DFT results

- β-Si₃N₄(0001) surface terminated with 6.0 NH₂ and 6.0 NH per nm², gain peak (mostly the N-H stretch of weakly hydrogen-bonded NH bonded to two Si) in the infrared difference spectrum (after less before, reacting groups only, field normal to the surface, 20 cm-1 line width) of the step N-H* + N-HfCl3* → (N)2HfCl2* + HCl (earlier: HfCl4 binds at N-H and loses Cl as HCl), in-plane cell area of 1.5 nm²: r²SCAN+rVV10 (remark: not checked against measurements; the product may have lower forms) infrared intensity gained (per cell, as that of one line of the same height) 18 km/mol